[r2SCAN meta-GGA] Ba2GeSe4 (space group P21/m): mean interatomic distance between barium and its 11 nearest neighbouring atoms = 3.601 Å